r²SCAN run on GaCo8Fe4Si3 (Pm-3m, #221) finished: net magnetic moment = 1.44 μB per atom
PBEsol run on Cr23C6 (Fm-3m, #225) finished: formation energy = -0.14 eV per atom [experiment: formation enthalpy = -327 kJ/mol (298 K)]
r²SCAN run on AlMoFe2 (Fm-3m, #225) finished: shear modulus = 94 GPa, Young's modulus = 236 GPa
r²SCAN run on (111) CaLiP surface (Pnma, #62) finished: surface energy = 0.94 J/m²
r²SCAN run on L12 AlFe3 finished: density = 6.68 g/cm³, energy above competing phases = 12 meV/atom, cohesive energy = 4.57 eV/atom, states at Fermi level = 0.38 per eV per atom [experiment: AlFe3 (DO3, Fm-3m): density = 6.72 g/cm³ (listed for Cr-containing AlFe3 (about 5% Cr, minor Mo, Nb, Zr, B))]
HSE06 run on Bi6PbTe10 (R-3m, #166) finished: computed band gap = 0.85 eV
r²SCAN run on Chevrel phase Mo6LiSe8 finished: volume = 20.9 Å³ per atom
r²SCAN run on SnTi4 (P21/m, #11) finished: shear modulus = 57 GPa, Young's modulus = 146 GPa